Au3S2Tl (P-3m1) / DFT-PBEsol / shear modulus: 7 GPa / Young's modulus: 18 GPa
BrCs3S4SiSr (P21/c) / DFT-r2SCAN / shear modulus: 7 GPa / Young's modulus: 18 GPa
CaCu6O8 (Fm-3m) / DFT-r2SCAN / shear modulus: 45 GPa / Young's modulus: 123 GPa
Ag4Cd8La (I4/mcm) / DFT-PBEsol / shear modulus: 13 GPa / Young's modulus: 36 GPa